DFT results

Task: estimate the GGA-PBEsol result for LaSnP2 in No. 123 (remark: doubtful: the cell and its end members may not have kept one structure).
Answer: mixing energy relative to SnP and LaP in the Fm-3m structure 151.8 meV atom⁻¹

Q: What does WC give for Ru2NiAl3 in No. 65 (in the Ru2PtAl3 lattice)?
A: The calculated band gap E_g is 0.00 eV.

Task: estimate the rVV10 result for TaPt5 in No. 65 (under 8 GPa).
Answer: electronic DOS in a window of about ±0.2 eV centered on the Fermi energy 0.731 states/eV per atom

Task: estimate the GGA-PBEsol result for Li2SnGeBr6 in No. 146.
Answer: CBM effective mass 0.87 m_0

Q: What does GGA-PBEsol give for MgB2C2 in No. 58 ([010], [001] shear strain component = +1.8%)?
A: The E_strain is 0.589 meV atom⁻¹ and the stress in shear is 1.145 GPa.

Q: What does r²SCAN give for K2PtBr4 (potassium tetrabromoplatinate(II)) in No. 123?
A: The volume is 34.0 Å3/atom.

Task: estimate the PET-OMat-S (machine-learned potential) result for MoP2 (molybdenum diphosphide) in No. 12 (under biaxial strain of +3% in the (001) plane) (remark: without LO-TO splitting).
Answer: highest Γ-point phonon frequency 429 1/cm

Q: What does r²SCAN give for Ba3HfZr2O9 in No. 164?
A: The volume is 14.8 Å3/atom.